Calculated properties

1. Y/BeTe(001) interface: r2SCAN with HSE06 band edges (remark: this method failed a lab check: a barrier's change between two contacts on one III–V crystal; this method failed a lab check: a barrier's change between two nitrides or other such compounds on Si or Ge) electron barrier 0.909 eV, hole barrier 1.50 eV
2. Fm-3m Au(111) on F-43m YNiSb(110): r2SCAN+rVV10 with HSE06 band edges (remark: this method failed a lab check: a barrier's change between two metals on one substrate) electron barrier 0.223 eV, hole barrier 0.178 eV